{"formula": "2H-MoS2", "sg": "P63/mmc", "case": "interstitial N", "xc": "DD-RSH-CAM", "shortest N–S bond length, q = 0 [Å]": 1.64, "shortest N–S bond length, q = -1 [Å]": 1.65}
{"formula": "wurtzite CdS", "sg": "P63mc", "case": "N on S's site", "xc": "HSE", "remark": "this charge state isn't settled", "shortest N–S bond length, q = +3 [Å]": 1.58, "off-center distance of the N dopant, charge state +3 [Å]": 2.49, "shortest N–Cd bond length, q = 0 [Å]": 2.24, "off-center distance of the N dopant, charge state 0 [Å]": 0.09}